First-principles data

* GaN (gallium nitride), substitutional W on the Ga site, charge +2, spin 1/2, about Cs symmetry, nucleus: Ga with 4 N at 1.93 to 2.03 Å, 3.28 Å from the atom with the most spin: PBEsol on HSE06 geometries e²qQ/h for ⁶⁹Ga 23.2 MHz, local spin population from Voronoi analysis 0.019 electrons